r²SCAN+rVV10 gives melt-quenched amorphous Si–B–Al–O–N (23.9 at.% Si, 13 at.% B, 5 at.% Al, 25 at.% O and 33.1 at.% N) (remark: a learned potential made the glass) a harmonic c_V at 100 K of 0.203 J/(g K), a harmonic c_V at 150 K of 0.361 J/(g K), a harmonic c_V at 200 K of 0.506 J/(g K), a harmonic c_V at 250 K of 0.634 J/(g K), a harmonic c_V at room temperature of 0.745 J/(g K) and a harmonic c_V at 400 K of 0.916 J/(g K).

HSE06 gives holes trapped by the film itself in melt-quenched amorphous InGaZnO4 (site-averaged) (remark: this method failed its lab check; a learned potential made the glass) a defect U_eff, charge state +1 of -0.65 eV.

r²SCAN+rVV10 predicts that melt-quenched amorphous Pb–Ta–O (18.2 at.% Pb, 18.2 at.% Ta and 63.6 at.% O) (remark: a learned potential made the glass) has an optical relative permittivity ε_opt of 4.43 and a static dielectric constant of 22.7.

r²SCAN+rVV10 predicts that melt-quenched amorphous Zn–Si–Ga–O (19 at.% Zn, 12.4 at.% Si, 9.9 at.% Ga and 58.7 at.% O) (remark: a learned potential made the glass; this method failed its lab check; its conductivities tend to be low) has a κ_AF at 600 K of 0.786 W m-1 K-1.

r²SCAN+rVV10 gives melt-quenched amorphous In–Mg–Al–O (28.2 at.% In, 7.5 at.% Mg, 5.8 at.% Al and 58.5 at.% O) (remark: a learned potential made the glass) a density of 5.866 g/cm3, a modulus of elasticity of 115.318 GPa, an average cation coordination number of 5.205, a mean bond length ⟨d⟩ of 2.089 angstrom and a formation energy per atom of -2.152 eV/atom.

r²SCAN+rVV10 predicts that melt-quenched amorphous PSeS (atomic ratio P:Se:S = 11:62:27) (remark: a learned potential made the glass; this method failed its lab check; its conductivities tend to be low) has a κ_AF at 600 K of 0.127 W m-1 K-1.

r²SCAN+rVV10 gives amorphous Zr53Ta35Y12 oxide (remark: a learned potential made the glass) a Cahill–Pohl κ_min at room temperature of 0.91 W m-1 K-1, a κ_min (Cahill-Pohl, high-T limit) of 1.0 W m-1 K-1, a P-wave velocity V_P of 4.85 km/s and a shear-wave velocity V_S of 2.61 km/s.

r²SCAN+rVV10 gives melt-quenched amorphous Si:H (94 at.% Si and 6 at.% H, mass density 2.192 g cm⁻³) (remark: a learned potential made the glass) a modulus of elasticity of 107.434 GPa, a mean bond length ⟨d⟩ of 2.371 angstrom, a formation energy per atom of 0.269 eV/atom and a scalar pressure of -1.502 GPa.

r²SCAN with HSE06's shift predicts that melt-quenched amorphous Zn–In–Ga–O (21.2 at.% Zn, 15.5 at.% In, 7.5 at.% Ga and 55.8 at.% O) (remark: a learned potential made the glass) has a n at 633 nm of 2.083.

r²SCAN gives melt-quenched amorphous Si–Mg–O–N (30.7 at.% Si, 5.4 at.% Mg, 58.2 at.% O and 5.8 at.% N) (remark: a learned potential made the glass) a static dielectric constant of 5.181.

r²SCAN+rVV10 predicts that melt-quenched amorphous In–Ga–Ge–O (23.1 at.% In, 11.7 at.% Ga, 4.3 at.% Ge and 60.9 at.% O) (remark: a learned potential made the glass) has a mean Born effective charge (BEC) on gallium atoms of 2.99 e, a mean Born effective charge (BEC) on germanium atoms of 3.47 e, a mean Born effective charge (BEC) on indium atoms of 3.27 e and a mean Born effective charge (BEC) on oxygen atoms of -2.06 e.

r²SCAN+rVV10 predicts that amorphous Ti58Ta42 oxide (remark: a learned potential made the glass; this method failed its lab check; its conductivities tend to be low) has a κ_AF at room temperature of 0.873 W m-1 K-1 and a thermal diffusivity D at room temperature of 0.355 mm²/s.